Computed values

Calculations on MnTi2NbO8 in Cmmm with r2SCAN+U shifted to the HSE06 gap yield a direct optical absorption onset E_onset at 1 μm⁻¹ of 3.51 eV, a calculated absorption threshold measured from the band-gap energy of 0.79 eV, a direct optical absorption onset E_onset at 10 μm⁻¹ of 3.77 eV, an α_direct at λ = 589 nm of 0.00 per μm and an ideal solar cell efficiency for a 0.5 μm thick absorber with direct absorption only of 2.2 %.